Simulation summary

La$_4$Sb$_3$Bi (I4/mmm), Sb-site Te (site 2 of 2), sublattice concentration 1/12 by MACE-MPA-0 (machine-learned potential) => substitutional energy -1.12 eV
Y2CI2, Hf substituting for Y in a sheet, 1 in 14 by r2SCAN+D3(BJ) => substitutional energy 0.61 eV
LuVO4 (C2/c), Sn substituting for Lu, 1 in 4 by DFT (r2SCAN) => substitutional energy 7.31 eV
Nb$_2$S (C2/m), S-site Se (site 1 of 2), sublattice concentration 1/12 by DFT (r2SCAN) => substitutional energy 0.59 eV
Sn$_3$PtIr$_2$La$_3$ (P31m), Sn-site Ga, sublattice concentration 1/9 by r2SCAN+SOC (remark: doubtful: it includes the strain energy of another functional's geometry) => substitutional energy 0.27 eV
alpha-V$_2$Zn$_3$O$_8$, vanadium-site Bi, sublattice concentration 1/4 by hybrid DFT (HSE06) => substitutional energy 7.15 eV
MnBaCO$_3$F$_2$ (P6$_3$/m), O-site H, sublattice concentration 1/18 by DFT (PBEsol) => substitutional energy 4.97 eV
Ga4Al2P3As3 (Pm), Se substituting for P (site 1 of 3), 1 in 6 by SevenNet-l3i5 (machine-learned potential) => substitutional energy -0.22 eV
SnGa$_4$In$_3$Ba$_2$ (C222), Ga-site Zn (site 2 of 3), sublattice concentration 1/12 by N12 (remark: doubtful: it includes the strain energy of another functional's geometry) => substitutional energy 0.19 eV
K2ZnF4 (I4/mmm), S substituting for F (6-fold site), 1 in 20 by r2SCAN+D3(BJ)-ATM => substitutional energy 5.87 eV
Mo$_3$HfSe$_2$Te$_6$ (P3m1), Te-site Cl (site 5 of 6), sublattice concentration 1/24 by r2SCAN+rVV10 => substitutional energy -0.20 eV
SiO$_2$ (P6$_3$22), Si-site Au, sublattice concentration 1/12 by MACE-MPA-0+D3(BJ) (machine-learned potential) => substitutional energy 12.13 eV
Ga$_{12}$FeMn (Amm2), Ga-site Si (next to 1 Fe and 10 Ga), sublattice concentration 1/24 by DFT (PBEsol) (remark: doubtful: the cells may differ in a second way, such as a distortion that only some of them made, so their differences needn't come from the stated change) => substitutional energy 0.43 eV
Y$_5$La$_3$S$_8$ (R$\bar{3}$m), S-site Se (next to 2 La and 4 Y), sublattice concentration 1/16 by PET-MAD-S 1.6 (machine-learned potential) => substitutional energy 0.52 eV
Ta2WS5Se (Cm), P substituting for S (site 3 of 3), 1 in 20 by rVV10 => substitutional energy 1.99 eV
In$_3$SbTe$_6$ (P2$_1$/m), Te-site Se (site 1 of 6), sublattice concentration 1/24 by r2SCAN+D4 => substitutional energy -0.41 eV
SnCu$_2$MgTe$_4$ (I$\bar{4}$2m), Sn-site Pb, sublattice concentration 1/4 by hybrid DFT (HSE06) (remark: doubtful: it includes the strain energy of another functional's geometry) => substitutional energy 0.53 eV
GaRhVTi (F$\bar{4}$3m), Rh-site Ag, sublattice concentration 1/8 by r2SCAN+rVV10 => substitutional energy 3.29 eV
YPd6Ga4 (P-6m2), Cd substituting for Ga (9-fold site), 1 in 12 by vdW-DF3-opt1 (remark: doubtful: it includes the strain energy of another functional's geometry) => substitutional energy 1.52 eV
hexagonal Mn$_3$Ge (P6$_3$/mmc), Mn-site Na, sublattice concentration 1/18 by r2SCAN+rVV10 => substitutional energy 1.35 eV
InAl7N8 (Pm), O substituting for N (site 2 of 8), 1 in 16 by r2SCAN+D3(BJ) (remark: doubtful: it includes the strain energy of another functional's geometry) => substitutional energy 0.01 eV
NbHf$_4$C$_5$ (R$\bar{3}$m), C-site P (site 3 of 3), sublattice concentration 1/20 by r2SCAN+D3(BJ) (remark: doubtful: it includes the strain energy of another functional's geometry) => substitutional energy 0.93 eV
Nb$_3$Hf$_2$C$_5$ (C2/m), Nb-site Ta (site 1 of 2), sublattice concentration 1/9 by r2SCAN+SOC (remark: doubtful: it includes the strain energy of another functional's geometry) => substitutional energy -0.18 eV
rhombohedral TiBaO$_3$ (R3m), Ti-site Pt, sublattice concentration 1/9 by DFT (r2SCAN) => substitutional energy 8.43 eV
A15 AlV$_3$, Al-site Nb, sublattice concentration 1/8 by hybrid DFT (HSE06) (remark: doubtful: it includes the strain energy of another functional's geometry) => substitutional energy 0.30 eV
SbS (P$\bar{3}$m1), Sb-site Bi (site 2 of 3), sublattice concentration 1/18 by rVV10 => substitutional energy -0.37 eV
RhScLaSi$_2$ (I$\bar{4}$m2), Si-site Al, sublattice concentration 1/10 by PET-MAD-S 1.6 (machine-learned potential) => substitutional energy 0.80 eV
Sn$_8$Pb$_2$Se$_5$Te$_5$ (P1), Te-site As (site 2 of 5), sublattice concentration 1/10 by DFT (PBEsol) => substitutional energy 0.52 eV
GaZnMg (P$\bar{6}$m2), Zn-site Li, sublattice concentration 1/12 by DFT (PBEsol) (remark: doubtful: the cell's symmetry or starting geometry may have kept it from a lower structure) => substitutional energy -0.27 eV
La3NiSn (P63/mmc), Pb substituting for Sn, 1 in 6 by DFT (PBEsol) => substitutional energy 0.35 eV
BiSnRb (P6$_3$mc), Sn-site Pb, sublattice concentration 1/8 by DFT (r2SCAN) => substitutional energy -0.06 eV
ZrNiP$_2$ (P4/nmm), P-site Sb (8-fold site), sublattice concentration 1/16 by DFT (PBEsol) => substitutional energy 1.59 eV